Simulation summary

silicon monophosphide (space group R-3m), isolated sheet, 3 layers thick / vdW-DF2 / VBM depth below vacuum 5.4 eV
Cu4NiCo7 (space group P3m1) / LDA (VWN) / electronic density of states near the Fermi level (within about 0.4 eV) 0.905 states/eV per atom / spin polarization P close to the Fermi level -39.54 % / maximum local spin moment 1.644 μB
ScTi2Ru3 (space group P4/mmm), (101) surface, 11.7 Å film / r2SCAN+SOC / electronic density of states near the Fermi level (within about 0.2 eV) 0.416 states/eV per atom
NiMo4Ta5(1 0 1) surface (space group P4/mmm), film thickness 9.4 Å / HSE12s (remark: doubtful: it includes the strain energy of another functional's geometry) / surface formation energy 3.4 J/m^2
Ti2Mg2SrO7 (space group Imm2), neutral O interstitial (O_i), 24-atom supercell / HSE / calculated maximum bandgap in the neighbourhood of the Fermi energy 3.897 eV / calculated HOMO-LUMO energy gap ΔEHL 3.897 eV
Pd2Cu13 (space group P-1), neutral Cu vacancy (site 4 of 7), 30-atom cell, Cu-rich / r²SCAN / formation energy 1.2 eV
Bi2S2Se (space group Immm) / PET-MAD-S 1.6+D3(BJ) (machine-learned potential) / cell volume per atom 30 A^3/atom
ScTiIr (space group P-62m), (10-10) surface, 3.8 Å film / HSE / electronic density of states near the Fermi level (within about 0.2 eV) 0.503 states/eV per atom
gallium orthoniobate (space group C2/m), S dopant on an O site (SO) (site 1 of 4), sublattice concentration 1/24 / optB88-vdW (remark: doubtful: it includes the strain energy of another functional's geometry) / energy of substitution 3.9 eV
Ga2Cu2ScY(11-20) surface (space group P-3m1), film thickness 8.5 Å / HSE (remark: doubtful: it includes the strain energy of another functional's geometry) / surface formation energy 1.6 J/m^2
rutile-type zirconium oxide (space group P4_2/mnm), neutral O-site vacancy (VO), in the oxygen-rich limit, using a cell of 24 atoms / LDA (remark: doubtful: it includes the strain energy of another functional's geometry) / formation energy 7.5 eV
ordered In0.125Ga0.25Al0.625P (space group Pm), neutral Al-on-Ga antisite (AlGa) (site 1 of 2), 32-atom supercell / HSE / calculated maximum bandgap in the neighbourhood of the Fermi energy 2.307 eV / calculated HOMO-LUMO energy gap ΔEHL 2.307 eV
AgPSe (space group Pnma), (100) surface, 6.1 Å film / MS-PBEl / electronic density of states near the Fermi level (within about 0.2 eV) 0.163 states/eV per atom
Nb2Si(1 0 1) surface (space group I4/mcm), film thickness 5.9 Å / LDA / calculated Eg 0.0 eV
kesterite copper zinc tin selenide (space group I-4), Ni dopant on a Cu site (NiCu) (site 1 of 2), sublattice concentration 1/8 / r²SCAN / net μ_spin per cell 1.074 μB / maximum local spin moment 0.892 μB
hcp elemental ruthenium (space group P6_3/mmc), substitutional As dopant (AsRu), sublattice concentration 1/36 / r²SCAN / electronic density of states near the Fermi level (within about 0.4 eV) 0.816 states/eV per atom